DFT results

1. WMo2S4Te2 [Cm, No. 8], 2D form, 1 monolayer: HSE06+D3 mean nearest-neighbour distance 2.450 Å, height difference Δz between the highest and lowest atoms 3.933 Å, cell length a 3.251 Å, lattice constant b 16.74 Å
2. CaYIr2Ga (010) [Imm2, No. 44], film thickness 8.6 Å: r2SCAN+D3(BJ) work function 3.48 eV
3. hexagonal FeGe [P6/mmm]: GGA-PBEsol net μ_spin per cell 22.34 Bohr magnetons, maximum site-projected spin moment 1.328 Bohr magnetons; vs experiment: ordered moment 1.67 μB (hexagonal, for Fe, 4.2 K)
4. Co3Ni2AgAl15 [Cm]: optB88-vdW (remark: doubtful: it includes the strain energy of another functional's geometry) formation enthalpy -0.17 eV/atom
5. Ru4Rh5 (110) [I4/mmm, No. 139], film thickness 11.3 Å: optB88-vdW near-Fermi-level density of states (DOS, window half-width ≈ 0.2 eV) 1.309 states/eV per atom
6. NbNiSi (001) [Pnma, No. 62], film thickness 14.0 Å: SG4 (remark: doubtful: it includes the strain energy of another functional's geometry) surface formation energy 3.14 J m-2
7. Sn3Si4C3 [P1, No. 1], Ge_{C} center (site 3 of 3), sublattice concentration 1/9: PET-OMAD-S (machine-learned potential) ΔE_sub -0.29 eV
8. Li2PdBr6 [P-31m], sheet, 1 layer: r2SCAN+D3(BJ) cleaving energy 0.19 J m-2
9. BaS3 [Aea2, No. 41]: r2SCAN+SOC formation enthalpy -1.28 eV/atom
10. RhAuGa3 (110) [C2/m, No. 12], film thickness 8.7 Å: PET-MAD-S 1.6 (machine-learned potential) (remark: doubtful: the cells may differ in a second way, such as a distortion that only some of them made, so their differences needn't come from the stated change) surface formation energy 0.83 J m-2
11. AgIn5Te8 [P-42m], Cl substituting for Te (next to 3 In), 1 in 16: r2SCAN+D3(BJ) ΔE_sub -0.02 eV
12. TaSe2 [R-3m, No. 166], 2D form, 4L: optB88-vdW cleaving energy 0.42 J m-2
13. Ba4AgZn [P4/mmm, No. 123]: r²SCAN cell length a 4.143 Å, unit-cell edge length c 15.31 Å
14. Au2AgZn (11-20) [R-3m, No. 166], film thickness 8.6 Å: r2SCAN+SOC work function 4.45 eV
15. Ni2SiO4 spinel, S_{O} center, sublattice concentration 1/16: r²SCAN net μ_spin per cell 16 Bohr magnetons, maximum site-projected spin moment 1.697 Bohr magnetons
16. Co4MnAlGa2 [P4/mmm, No. 123]: r²SCAN V/N 11.5 Å^3/atom